Computed values

InGaS₃ (10-10) surface (space group #155), film thickness 3.7 Å by PBE+D4 (remark: doubtful: it includes the strain energy of another functional's geometry) → E_surf 0.3 J m-2
tetragonal SiS2 (space group I-42d), (110) surface, 11.7 Å film by PET-MAD-S 1.6 (machine-learned potential) → E_surf 0.7 J m-2